Simulation summary

Crystal & Case & Theory & Remark & Energy of mixing from HfS2 and HfSe2 as such sheets [meV/atom] \\
\hline
HfSeS & sheet & TPSS & doubtful: it includes the strain energy of another functional's geometry & 2.131 \\
Hf$_{3}$SeS$_{5}$ & two-dimensional (2D) nanosheet & DFT-PBE & doubtful: the cell and its end members may not have kept one structure & -0.116 \\